BiAsSeTe$_2$ [R3m, No. 160] | r2SCAN+D3(BJ) | conduction-band effective mass: 0.13 m_e
SnWO5 [Pm] | PBE | conduction-band effective mass: 0.43 m_e
In2Al3N5 [R-3m], -1.2% biaxial strain in the (0001) plane | PBE (remark: doubtful) | conduction-band effective mass: 0.36 m_e
CdGa$_2$O$_4$ [I-4, No. 82] | AM05 | conduction-band effective mass: 0.27 m_e
Ga$_2$PAs [Pm, No. 6], +2.4% (010) biaxial strain, out-of-plane dimension fixed | GLLB-SC | conduction-band effective mass: 0.08 m_e
YTaO$_4$ [P2$_1$, No. 4] | WC | conduction-band effective mass: 1.40 m_e
HfZr$_2$SiO$_8$ [I-42m, No. 121] | optB88-vdW | conduction-band effective mass: 1.45 m_e
HfZrO$_4$ [Pc, No. 7], +0.8% (001) biaxial strain | r2SCAN | conduction-band effective mass: 2.10 m_e
β-quartz SiO$_2$ | mBJ | conduction-band effective mass: 0.58 m_e; vs observed: SiO2 (amorphous): electron mass = 0.5 m_e (film, tunnelling effective mass, thermally grown thin oxide, Fowler-Nordheim tunnelling)
Ca$_3$ZnF$_8$ [Cmmm, No. 65] | PBE | conduction-band effective mass: 0.59 m_e
Ge$_2$SSe [Pmn2$_1$, No. 31], -1.5% (010) biaxial strain | rev-vdW-DF2 | conduction-band effective mass: 0.24 m_e
RbCd$_2$AsSe [I-4m2, No. 119] | mBJ | conduction-band effective mass: 0.11 m_e
Al$_4$SbAs$_3$ [Amm2, No. 38] | PBE | conduction-band effective mass: 0.11 m_e
BaSrNb$_4$O$_{12}$ [P2/m, No. 10] | PBEsol (remark: doubtful) | conduction-band effective mass: 3.71 m_e
MgMnSeTe [Pmm2, No. 25] | PBEsol+U (remark: not the ground state) | conduction-band effective mass: 0.15 m_e
Cs$_3$Bi$_7$Se$_{12}$ [Cm, No. 8] | PBEsol | conduction-band effective mass: 0.20 m_e
GaAlN$_2$ [P3m1, No. 156] | r2SCAN | conduction-band effective mass: 0.27 m_e
TiGeSi$_2$O$_8$ [Immm, No. 71], +2% (100) biaxial strain | rSCAN (remark: doubtful) | conduction-band effective mass: 1.15 m_e
RbNaPb$_2$Cl$_6$ [P4/mmm, No. 123], pressure: 6 GPa | LDA | conduction-band effective mass: 0.36 m_e
BeCd$_3$O$_4$ [I-42m, No. 121] | PBEsol | conduction-band effective mass: 0.10 m_e
CdHgS$_2$ [R3m, No. 160] | r2SCAN | conduction-band effective mass: 0.06 m_e
Hg$_4$ICl$_7$ [Pm, No. 6] | LDA | conduction-band effective mass: 0.28 m_e
AgF$_2$H [R-3m, No. 166] | revTPSS | conduction-band effective mass: 0.56 m_e
W$_3$MoS$_8$ [Imm2, No. 44], +1% (010) biaxial strain | GFN1-xTB (tight binding) | conduction-band effective mass: 0.74 m_e